{"compound": "rock-salt YS", "space_group": "Fm-3m", "method": "DFT (r2SCAN)", "mean interband ε2 from 800 to 2500 nm": 1.7}
{"compound": "Ba2PdPt2", "space_group": "#15", "method": "DFT (r2SCAN)", "mean interband ε2 from 800 to 2500 nm": 22}
{"compound": "Y4Ni3Bi8", "space_group": "#115", "method": "r2SCAN+rVV10", "mean interband ε2 from 800 to 2500 nm": 35}
{"compound": "InMoS2", "space_group": "#194", "method": "r2SCAN+rVV10", "mean interband ε2 from 800 to 2500 nm": 12}
{"compound": "YPt5Ge2", "space_group": "#71", "method": "DFT (r2SCAN)", "mean interband ε2 from 800 to 2500 nm": 33}
{"compound": "Ni3RuGe2", "space_group": "Pmc21", "method": "DFT (r2SCAN)", "mean interband ε2 from 800 to 2500 nm": 44}
{"compound": "Pd8Cu2Bi", "space_group": "C2/m", "method": "DFT (r2SCAN)", "mean interband ε2 from 800 to 2500 nm": 52}
{"compound": "WRu3", "space_group": "#194", "method": "DFT (r2SCAN)", "mean interband ε2 from 800 to 2500 nm": 54}